Computed values

formula; space group; system; method; result
hafnium niobium molybdenum silicide HfNb₂MoSi₄; Pmmm; at 10 GPa; vdW-DF-C09; N(E) within ~0.2 eV of E_F 0.525 states/eV per atom
GeO₈Ti₂Zr; Cmm2; -; SevenNet-0 (machine-learned potential); formation enthalpy -2.7 eV atom⁻¹